WC gives trigonal TiPdTe4 (P-3m1) (remark: doubtful: it includes the strain energy of another functional's geometry) a formation energy per atom of -0.48 eV atom⁻¹.
LDA gives trigonal Cd2HgZnTe4 (P3m1) a cell volume per atom of 32.1 Å³ per atom.
HSE06+D3(BJ) predicts that GeAsSe (Pnna) (-1.5% biaxial strain in the (001) plane) has a calculated band-gap energy of 2.49 eV.
rVV10 predicts that rhombohedral Lu2CCl2 (R-3m) has a cell volume per atom of 20.5 Å³ per atom.